Computed values

Formula  Case  Theory  Remark  Result
amorphous InGaZnO4 of low density (5.53 g/cm³)  Zn atom (bonded to 4 O; 3.43 Å from the defect) at an O vacancy holding two H (charge 0; as two H on metals; the missing O was bonded to 1 In, 1 Ga and 1 Zn; nearest metals Zn at 2.6 Å, In at 2.6 Å, Ga at 2.7 Å, Zn at 2.9 Å and Zn at 3.2 Å)  LAK on r2SCAN geometries  such values missed their lab check; a learned potential made the glass  quadrupole coupling C_Q of ⁶⁷Zn -5.7 MHz
amorphous 1:2:1 indium-gallium-zinc oxide  Zn atom (neighbours O at 1.84, 1.88 and 1.90 Å; nearest metal Zn at 3.02 Å; 2.11 Å from the defect) at an O vacancy (charge +2; the missing O was bonded to 2 Ga and 1 Zn; nearest metals Zn at 2.1 Å, Ga at 2.7 Å, Ga at 2.9 Å, Ga at 3.3 Å and Ga at 3.3 Å)  HSE06 on r2SCAN geometries  such values missed their lab check; a learned potential made the glass; includes a lasting rearrangement of the glass  quadrupole coupling C_Q of ⁶⁷Zn 56.6 MHz; field-gradient asymmetry η 0.28
amorphous 1:1:4 indium-gallium-zinc oxide  Zn atom (bonded to 4 O at 1.91 to 2.23 Å), defect-free, quenched sample 4  HSE06 on r2SCAN geometries  such values missed their lab check; a learned potential made the glass  quadrupole coupling C_Q of ⁶⁷Zn 30.4 MHz
amorphous oxide of In and Zn in the atomic ratio 1:2  Zn atom (bonded to 4 O at 1.95 to 2.05 Å), defect-free, quenched sample 1  r2SCAN meta-GGA  such values missed their lab check; a learned potential made the glass  quadrupole coupling C_Q of ⁶⁷Zn 19.3 MHz; field-gradient asymmetry η 0.86
amorphous oxide of In and Zn in the atomic ratio 1:3  Zn atom (bonded to 4 O; 2.66 Å from the defect) at interstitial H (charge +1; as a hydroxyl; nearest metals Zn at 2.3 Å, Zn at 2.4 Å, Zn at 2.5 Å, Zn at 2.6 Å and Zn at 2.7 Å)  LAK on r2SCAN geometries  such values missed their lab check; a learned potential made the glass  quadrupole coupling C_Q of ⁶⁷Zn 20.8 MHz
amorphous oxide of Ga and Zn in the atomic ratio 1:2  Zn atom (bonded to 4 O; 3.41 Å from the defect) at an O vacancy holding two H (charge 0; as two H on metals; the missing O was bonded to 1 Ga and 3 Zn; nearest metals Zn at 1.6 Å, Ga at 1.9 Å, Zn at 1.9 Å, Zn at 3.0 Å and Zn at 3.2 Å)  r2SCAN meta-GGA  such values missed their lab check; a learned potential made the glass  quadrupole coupling C_Q of ⁶⁷Zn 32.2 MHz; field-gradient asymmetry η 0.57
amorphous In-Ga-Zn oxide (In:Ga:Zn = 1:3:2)  Zn atom (bonded to 4 O at 1.88 to 2.18 Å), defect-free, quenched sample 5  LAK on r2SCAN geometries  such values missed their lab check; a learned potential made the glass; the sign means little, as η is near 1  quadrupole coupling C_Q of ⁶⁷Zn 28.1 MHz
amorphous oxide of In and Zn in the atomic ratio 1:5  Zn atom (bonded to 5 O; to 4 O without the defect; 3.23 Å from the defect) at an O vacancy (charge +2; the missing O was bonded to 3 In; nearest metals In at 2.1 Å, In at 2.3 Å, In at 2.9 Å, Zn at 2.9 Å and Zn at 3.1 Å)  HSE06 on r2SCAN geometries  such values missed their lab check; a learned potential made the glass; includes a lasting rearrangement of the glass  quadrupole coupling C_Q of ⁶⁷Zn 10.7 MHz